Computed values

A neutral palladium-site vacancy (V_Pd) in PdZnAl4 [#23] (24-atom supercell at -1.2% (100) epitaxial strain) was studied in PW91, where its density of states within about 0.4 eV of the Fermi level equals 0.358 states/eV per atom. ordered Ti2In0.5Al0.5C [#187] (with -1.5% equibiaxial strain applied parallel to (0001)) was studied in DFT (PBEsol), where its density of states within about 0.4 eV of the Fermi level equals 0.392 states/eV per atom. Bismuth replacing tin (Bi_Sn) in La2SnS5 [#55] (1 out of 4) was studied in DFT (PBE) (remark: doubtful), where its density of states within about 0.4 eV of the Fermi level equals 0.161 states/eV per atom. Ba2TaSnO6 [Fm-3m] was studied in WC, where its density of states within about 0.4 eV of the Fermi level equals 0.174 states/eV per atom. Within DFT (PBEsol), FeCoPtNi [#47] is found to have a density of states within about 0.4 eV of the Fermi level of 0.870 states/eV per atom, a spin polarisation near the Fermi level of -34.16 % and a largest spin moment on one atom of 2.847 μB. A neutral lead-site vacancy (V_Pb) in Ta6GaPb [#200] (32-atom supercell) was studied in DFT (PBE), where its density of states within about 0.4 eV of the Fermi level equals 1.159 states/eV per atom. A neutral B interstitial in MoW2N3 [R32] (24-atom cell) was studied in DFT-LDA, where its density of states within about 0.4 eV of the Fermi level equals 0.436 states/eV per atom. Within LDA+SOC, ZrV2Si6 [#21] is found to have a density of states within about 0.4 eV of the Fermi level of 0.359 states/eV per atom. A neutral aluminum-site vacancy (V_Al) (next to 6 Al and 6 Nb) in NbWAlC [#187] (32-atom supercell) was studied in DFT-LDA, where its density of states within about 0.4 eV of the Fermi level equals 0.482 states/eV per atom. Within PBE+D3(BJ), RuIrBr6 [P-31m] is found to have a density of states within about 0.4 eV of the Fermi level of 0.372 states/eV per atom. Within r2SCAN meta-GGA, lautite (CuAsS) is found to have a density of states within about 0.4 eV of the Fermi level of 0.069 states/eV per atom. Nitrogen replacing oxygen (N_O) (site 5 of 5) in WReO6 [#51] (1 out of 24) was studied in PW91, where its density of states within about 0.4 eV of the Fermi level equals 0.141 states/eV per atom.